{"formula": "orthorhombic Ba2Pb", "sg": "Pnma, No. 62", "xc": "r2SCAN+rVV10", "theoretical density [g/cm³]": 6.06, "formation energy ΔE_cp relative to the most competing phases [meV/atom]": -92, "cohesive energy per atom [eV/atom]": 3.27}
{"formula": "hexagonal SrAuAs", "sg": "P63/mmc, No. 194", "xc": "r2SCAN", "theoretical density [g/cm³]": 8.03, "formation energy ΔE_cp relative to the most competing phases [meV/atom]": -118, "cohesive energy per atom [eV/atom]": 3.76, "DOS at the Fermi level [per eV per atom]": 0.03}
{"formula": "rhombohedral Y2MnCo3", "sg": "R-3m, No. 166", "xc": "r2SCAN", "theoretical density [g/cm³]": 6.95, "cohesive energy per atom [eV/atom]": 4.37, "DOS at the Fermi level [per eV per atom]": 0.78}
{"formula": "CePt2Al2", "sg": "P4/nmm", "xc": "PBE", "theoretical density [g/cm³]": 10.15, "formation energy ΔE_cp relative to the most competing phases [meV/atom]": -24, "cohesive energy per atom [eV/atom]": 5.53, "DOS at the Fermi level [per eV per atom]": 1.11}
{"formula": "BaFe2O4", "sg": "P31m", "measured": "BaFe2O4 (hexagonal, P63/mmc): density 4.78 g/cm³ (298 K, X-ray)", "xc": "r2SCAN+U", "theoretical density [g/cm³]": 4.69, "formation energy ΔE_cp relative to the most competing phases [meV/atom]": 14}
{"formula": "monoclinic MnVO3", "sg": "Cc, No. 9", "xc": "r2SCAN", "theoretical density [g/cm³]": 5.02, "formation energy ΔE_cp relative to the most competing phases [meV/atom]": 41, "cohesive energy per atom [eV/atom]": 5.64, "DOS at the Fermi level [per eV per atom]": 0.14}
{"formula": "AgBiF4", "sg": "P4/mmm", "xc": "r2SCAN", "theoretical density [g/cm³]": 7.16, "cohesive energy per atom [eV/atom]": 3.56}
{"formula": "triclinic Cs6Rb3GdTe6", "sg": "P1, No. 1", "xc": "PBE", "theoretical density [g/cm³]": 3.38, "formation energy ΔE_cp relative to the most competing phases [meV/atom]": 44, "cohesive energy per atom [eV/atom]": 2.63}
{"formula": "Sc2Fe3Co", "sg": "P63/mmc", "xc": "PBE", "theoretical density [g/cm³]": 6.20, "formation energy ΔE_cp relative to the most competing phases [meV/atom]": 12, "cohesive energy per atom [eV/atom]": 4.96, "DOS at the Fermi level [per eV per atom]": 0.66}
{"formula": "rhombohedral Nb2CBr2", "sg": "R-3m, No. 166", "xc": "r2SCAN+rVV10", "theoretical density [g/cm³]": 6.35, "formation energy ΔE_cp relative to the most competing phases [meV/atom]": -2, "cohesive energy per atom [eV/atom]": 5.78, "DOS at the Fermi level [per eV per atom]": 0.21}
{"formula": "monoclinic Na2MnRuO4", "sg": "P2/m, No. 10", "xc": "r2SCAN+U", "theoretical density [g/cm³]": 4.98, "formation energy ΔE_cp relative to the most competing phases [meV/atom]": 30}
{"formula": "rhombohedral MoF3", "sg": "R-3c, No. 167", "measured": "density 4.64 g/cm³ (hexagonal, 298 K)", "xc": "r2SCAN+U", "theoretical density [g/cm³]": 4.47, "formation energy ΔE_cp relative to the most competing phases [meV/atom]": -287}
{"formula": "trigonal Li2Ni7", "sg": "P-31m, No. 162", "xc": "r2SCAN", "theoretical density [g/cm³]": 7.38, "cohesive energy per atom [eV/atom]": 3.93, "DOS at the Fermi level [per eV per atom]": 0.91}
{"formula": "orthorhombic NaLi2TaO4", "sg": "Pmn21, No. 31", "xc": "r2SCAN", "theoretical density [g/cm³]": 4.70, "formation energy ΔE_cp relative to the most competing phases [meV/atom]": 55, "cohesive energy per atom [eV/atom]": 5.54}
{"formula": "monoclinic Li7P5", "sg": "Cm, No. 8", "xc": "LAK", "theoretical density [g/cm³]": 1.74, "formation energy ΔE_cp relative to the most competing phases [meV/atom]": 41}
{"formula": "monoclinic EuTiO3Cl", "sg": "C2/m, No. 12", "xc": "r2SCAN", "theoretical density [g/cm³]": 5.09, "formation energy ΔE_cp relative to the most competing phases [meV/atom]": -15, "cohesive energy per atom [eV/atom]": 5.91}
{"formula": "orthorhombic VO2", "sg": "Pca21, No. 29", "measured": "VO2 (P21/c): density 4.65 g/cm³; VO2 (P21/c): cohesive energy 5.96 eV per atom (heats of formation)", "xc": "PBE", "theoretical density [g/cm³]": 5.09, "formation energy ΔE_cp relative to the most competing phases [meV/atom]": 180, "cohesive energy per atom [eV/atom]": 6.07, "DOS at the Fermi level [per eV per atom]": 0.19}
{"formula": "Hf2Zr2Ga3", "sg": "P6/mmm", "xc": "r2SCAN", "theoretical density [g/cm³]": 9.48, "formation energy ΔE_cp relative to the most competing phases [meV/atom]": 61, "cohesive energy per atom [eV/atom]": 5.21, "DOS at the Fermi level [per eV per atom]": 0.28}
{"formula": "tetragonal Na4CrSeCl3", "sg": "P4/nmm, No. 129", "xc": "r2SCAN", "theoretical density [g/cm³]": 2.79, "formation energy ΔE_cp relative to the most competing phases [meV/atom]": 71, "cohesive energy per atom [eV/atom]": 3.21}
{"formula": "LuPdGe2", "sg": "Immm", "xc": "r2SCAN", "theoretical density [g/cm³]": 9.45, "formation energy ΔE_cp relative to the most competing phases [meV/atom]": 57, "cohesive energy per atom [eV/atom]": 4.74, "DOS at the Fermi level [per eV per atom]": 0.33}
{"formula": "cubic LiAlSi", "sg": "F-43m, No. 216", "xc": "r2SCAN", "theoretical density [g/cm³]": 1.97, "formation energy ΔE_cp relative to the most competing phases [meV/atom]": 152, "cohesive energy per atom [eV/atom]": 3.38}
{"formula": "rhombohedral RbUSe2", "sg": "R-3m, No. 166", "xc": "PBE", "theoretical density [g/cm³]": 6.33, "formation energy ΔE_cp relative to the most competing phases [meV/atom]": -16, "cohesive energy per atom [eV/atom]": 4.29, "DOS at the Fermi level [per eV per atom]": 1.14}
{"formula": "Na2FeRuO4", "sg": "P2/m", "xc": "r2SCAN+U", "theoretical density [g/cm³]": 5.20, "formation energy ΔE_cp relative to the most competing phases [meV/atom]": 24}
{"formula": "trigonal ZrTa2V6", "sg": "P-3m1, No. 164", "xc": "PBE", "theoretical density [g/cm³]": 8.99, "formation energy ΔE_cp relative to the most competing phases [meV/atom]": 34, "cohesive energy per atom [eV/atom]": 6.12, "DOS at the Fermi level [per eV per atom]": 1.98}